alpha-rhombohedral B, +0.75% strain applied along the [1-100] axis; GGA-PBEsol; E_strain: 0.357 meV atom⁻¹; uniaxial stress (tension positive): 3.278 GPa
Mo (space group Im-3m); GGA-PBEsol; unit-cell parameter a: 3.131 Å; density: 10.39 g/cm3; average distance from each atom to its closest neighbor: 2.711 Å; d_min(Mo–first shell): 2.711 Å; longest center-to-vertex distance in the Mo coordination polyhedron: 2.711 Å; vs measured: a = 3.14 Å (bcc, 293 K), density = 10240 kg/m³